DFT results

1. CoAgCu2 [P-6m2]: r2SCAN N(E) within ~0.2 eV of EF 0.524 states/eV per atom, average band velocity magnitude at EF 5.428 10⁵ m/s, spin polarization ratio near the Fermi energy -41.68 %, highest spin moment of any atom 1.994 μB
2. WMoSi4 [C2/m], (100)-oriented surface, slab thickness = 15.8 Å: WC N(E) within ~0.2 eV of EF 0.318 states/eV per atom
3. PbSiGe2 [R3m], (11-20)-oriented surface, slab thickness = 8.3 Å: PBE (remark: doubtful) N(E) within ~0.2 eV of EF 0.216 states/eV per atom
4. NbSSe [R3m], sheet, 4 layers: PBE+D3(BJ) N(E) within ~0.2 eV of EF 0.860 states/eV per atom
5. TiIrO4, (100) film, about 10 Å thick ({110} on the underlying tetragonal axes): LDA N(E) within ~0.2 eV of EF 0.609 states/eV per atom
6. Zr2N2O, (001) slab, ≈8-Å-thick layer with the outermost O substituted by Se, indices in the ordered crystal's lattice basis: AM05 N(E) within ~0.2 eV of EF 0.099 states/eV per atom
7. CuPt-type PtAg, (10-10)-oriented surface, slab thickness = 4.1 Å: PBE (remark: doubtful) N(E) within ~0.2 eV of EF 0.722 states/eV per atom
8. anti-CdI2-type dititanium oxide: PBEsol+U N(E) within ~0.2 eV of EF 0.369 states/eV per atom
9. Co2Cu2Al [I4/mmm]: PBEsol N(E) within ~0.2 eV of EF 1.090 states/eV per atom, spin polarization ratio near the Fermi energy -66.87 %, highest spin moment of any atom 0.703 μB
10. Ti4NbN5 [I4/m], (100) surface, 10.2 Å film: r2SCAN N(E) within ~0.2 eV of EF 0.412 states/eV per atom
11. Ag [Fm-3m], (001) surface, 10.1 Å film: PBE N(E) within ~0.2 eV of EF 0.254 states/eV per atom
12. TaNbC2 [P-6m2], (11-20)-oriented surface, slab thickness = 7.4 Å: PBEsol N(E) within ~0.2 eV of EF 0.523 states/eV per atom